Q: What does DFT-PBE give for the (11-20) surface of N2 Ta1 V1 (P-6m2, hexagonal) (8.5 Å film)?
A: The DOS near EF (about ±0.2 eV) is 0.374 states/eV per atom, the electron spin polarization in an energy window around EF is -6.78 % and the largest atomic spin magnetic moment is 0.945 μB.

Q: What does DFT-PBE give for the (101) surface of Na2 Zn1 (I4/mcm, tetragonal) (11.2 Å film)?
A: The DOS near EF (about ±0.2 eV) is 0.490 states/eV per atom.

Q: What does DFT-PBE give for the (0001) surface of Li1 Zn3 (P63/mmc, hexagonal) (4.4 Å film)?
A: The DOS near EF (about ±0.2 eV) is 0.431 states/eV per atom.

Task: estimate the RPBE result for a (100) film of TaW (about 10 Å thick, with Mo for the outermost Ta) (remark: doubtful).
Answer: DOS near EF (about ±0.2 eV) 1.492 states/eV per atom

Task: estimate the DFT (LDA) result for the (11-20) surface of Al1 N2 Nb1 (R-3m, rhombohedral) (4.3 Å film).
Answer: DOS near EF (about ±0.2 eV) 0.332 states/eV per atom

Task: estimate the PBE+D3(BJ) result for a 2D sheet of Se2 Ta1 (P63/mmc, hexagonal) (1 layer).
Answer: DOS near EF (about ±0.2 eV) 0.804 states/eV per atom

Q: What does DFT-r2SCAN give for the (11-20) surface of α-CTa2 (7.7 Å film)?
A: The DOS near EF (about ±0.2 eV) is 0.567 states/eV per atom.

Q: What does DFT-PBE give for Ru2Rh (C2/c)?
A: The DOS near EF (about ±0.2 eV) is 0.832 states/eV per atom.

Q: What does DFT-PBEsol give for Sb2 Si1 Zn1 (R3m, rhombohedral)?
A: The DOS near EF (about ±0.2 eV) is 0.218 states/eV per atom and the ⟨vF⟩ is 4.548 10⁵ m/s.

Q: What does DFT (LDA) give for the (010) surface of Ag1 Cu2 Sn1 (P21/m, monoclinic) (4.3 Å film)?
A: The DOS near EF (about ±0.2 eV) is 0.520 states/eV per atom.

Task: estimate the WC result for the (10-10) surface of Ag1 Al1 (R-3m, rhombohedral) (6.7 Å film).
Answer: DOS near EF (about ±0.2 eV) 0.315 states/eV per atom

Task: estimate the DFT-PBEsol result for Co1 Pt1 Si4 (P4/mmm, tetragonal).
Answer: DOS near EF (about ±0.2 eV) 0.205 states/eV per atom

Q: What does r2SCAN+rVV10 give for HfZr2N3 (P-3m1)?
A: The DOS near EF (about ±0.2 eV) is 0.292 states/eV per atom.

Q: What does r2SCAN+rVV10 give for the (11-20) surface of PtCoO2 (R-3m) (8.6 Å film)?
A: The DOS near EF (about ±0.2 eV) is 0.398 states/eV per atom.

Task: estimate the optB88-vdW result for a 2D sheet of Cd1 Se1 Si1 Te2 (R3m, rhombohedral) (1 layer).
Answer: DOS near EF (about ±0.2 eV) 0.417 states/eV per atom

Q: What does r2SCAN+D3(BJ)-ATM+SOC give for a 2D sheet of 1T-TiTe2 (P-3m1, trigonal) (2 layers)?
A: The DOS near EF (about ±0.2 eV) is 0.416 states/eV per atom.

Q: What does vdW-DF2 give for the (100) surface of Ba1 Cu1 O3 Sr1 (Pmmn, orthorhombic) (3.7 Å film)?
A: The DOS near EF (about ±0.2 eV) is 0.323 states/eV per atom.

Task: estimate the DFT-PBEsol result for the (110) surface of Fe3Co2Ni (P4/mmm) (8.1 Å film).
Answer: DOS near EF (about ±0.2 eV) 0.710 states/eV per atom and largest atomic spin magnetic moment 2.953 μB

Q: What does DFT-PBE give for the (001) surface of Ni (5.2 Å film)?
A: The DOS near EF (about ±0.2 eV) is 1.585 states/eV per atom, the electron spin polarization in an energy window around EF is -78.02 % and the largest atomic spin magnetic moment is 0.782 μB.

Task: estimate the DFT-r2SCAN result for a (11-20)-oriented film of N1 Ta1 (about 7 Å thick, with W for the outermost Ta).
Answer: DOS near EF (about ±0.2 eV) 0.464 states/eV per atom

Q: What does BLYP give for a (100)-oriented film of Mo1 Pt1 (about 11 Å thick ({0001} on the underlying hexagonal axes), with Co for the outermost Mo)?
A: The DOS near EF (about ±0.2 eV) is 1.150 states/eV per atom, the electron spin polarization in an energy window around EF is -30.56 % and the largest atomic spin magnetic moment is 1.790 μB.

Q: What does DFT-PBEsol give for the (010) surface of Ge1 Si1 Ti1 (Fdd2, orthorhombic) (10.8 Å film)?
A: The DOS near EF (about ±0.2 eV) is 0.652 states/eV per atom.

Q: What does DFT-PBE give for the (11-20) surface of K2Ge2CS (P3m1) (5.2 Å film)?
A: The DOS near EF (about ±0.2 eV) is 0.225 states/eV per atom.

Q: What does DFT-PBEsol give for the (10-11) surface of corundum-type Ti2O3 (R-3c, rhombohedral) (8.3 Å film)?
A: The DOS near EF (about ±0.2 eV) is 0.447 states/eV per atom.

Q: What does DFT-r2SCAN give for the (001) surface of FeSi-type AlPt (9.7 Å film)?
A: The DOS near EF (about ±0.2 eV) is 0.278 states/eV per atom.

Task: estimate the PW91 result for a (100)-oriented film of Mo1 Si4 W1 (about 8 Å thick ({001} on the underlying tetragonal axes)).
Answer: DOS near EF (about ±0.2 eV) 0.516 states/eV per atom

Task: estimate the DFT (LDA) result for the (100) surface of Pd1 Pt1 Si2 (Pmn21, orthorhombic) (7.1 Å film).
Answer: DOS near EF (about ±0.2 eV) 0.383 states/eV per atom

Q: What does DFT (LDA) give for the (110) surface of Co1 Fe1 Ni2 (Pmmm, orthorhombic) (6.0 Å film)?
A: The DOS near EF (about ±0.2 eV) is 1.002 states/eV per atom, the electron spin polarization in an energy window around EF is -68.91 % and the largest atomic spin magnetic moment is 2.727 μB.

Q: What does DFT (LDA) give for a (10-10)-oriented film of P1 V1 (about 8 Å thick)?
A: The DOS near EF (about ±0.2 eV) is 0.916 states/eV per atom.

Task: estimate the DFT-PBEsol result for a 2D sheet of Hf1 Te2 (P-3m1, trigonal) (1 layer).
Answer: DOS near EF (about ±0.2 eV) 0.254 states/eV per atom

Task: estimate the PBE+D3(BJ) result for a sheet of YCBr (C2/m) (2 layers).
Answer: DOS near EF (about ±0.2 eV) 0.267 states/eV per atom

Q: What does DFT-PBEsol give for the (111) surface of Al3 Ni1 (Pm-3m, cubic) (11.1 Å film)?
A: The DOS near EF (about ±0.2 eV) is 0.386 states/eV per atom.